With r2SCAN shifted to the HSE06 gap, we obtain for trigonal BaMnO6Rh [P312, No. 149] a n_o(589 nm) of 2.76 and a n_c(589 nm) of 3.09.
With DFT (r2SCAN), we obtain for orthorhombic Cu2InLa [Pmma, No. 51] a product of resistivity and electron mean free path along the least favourable axis of 19.9 ×10⁻¹⁶ Ω m² and a current spin polarisation P of 4 %.
With DFT (r2SCAN), we obtain for trigonal AgNb2S4Sn [P-3m1, No. 164] a product of resistivity and electron mean free path along the least favourable axis of 94.1 ×10⁻¹⁶ Ω m².
Calculations on orthorhombic Ga3La2Si [Fmmm, No. 69] with DFT (r2SCAN) yield a plasma energy ħω_p of 3.42 eV, a root-mean-square Fermi velocity of 5.37 ×10⁵ m/s, a ρ_0 × λ of 23.3 ×10⁻¹⁶ Ω m², a smallest intraband plasma frequency of 3.03 eV, a largest principal plasma frequency of 3.61 eV and a ρ_0λ along the best axis of 21.0 ×10⁻¹⁶ Ω m².